First-principles data

When trigonal GaYI (space group P-3m1) is calculated with PBEsol + SOC, the ρ(300 K) is 72.0 uOhm cm.

We ran PBEsol + SOC on hexagonal Sc8Te (space group P-62m) and found that its ρ(300 K) is 99.0 uOhm cm.

When orthorhombic ordered NiGe0.5Si0.5 (space group Pmc2_1) is calculated with r2SCAN, the ρ(300 K) is 10.0 uOhm cm.

We ran PBEsol + SOC on tetragonal Al2AgPtLa (space group P4/nmm) and found that its ρ(300 K) is 40.0 uOhm cm.

We ran r2SCAN on hexagonal AlHf4C2S (space group P-6m2) and found that its ρ(300 K) is 20.0 uOhm cm.

When Fe3C-type Pd3Si is calculated with r2SCAN, the ρ(300 K) is 24.0 uOhm cm.

When hexagonal Sn3Zr5B (space group P6_3/mcm) is calculated with r2SCAN, the ρ(300 K) is 58.0 uOhm cm.

In the lab, Pd2Si (P-62m) shows a resistivity of 30 μΩ cm. When tetragonal Pd2Si (palladium silicide) (space group I4/mmm) is calculated with r2SCAN, the ρ(300 K) is 6.4 uOhm cm.

We ran r2SCAN on hexagonal Zr5Sb3As (space group P6_3/mcm) and found that its ρ(300 K) is 76.0 uOhm cm.

When NbNiB (space group Cmcm) is calculated with r2SCAN, the ρ(300 K) is 28.0 uOhm cm.

We ran r2SCAN on monoclinic WTa (space group Cm) and found that its ρ(300 K) is 8.9 uOhm cm.

When cubic PdAsSe (space group P2_13) is calculated with r2SCAN, the ρ(300 K) is 40.0 uOhm cm.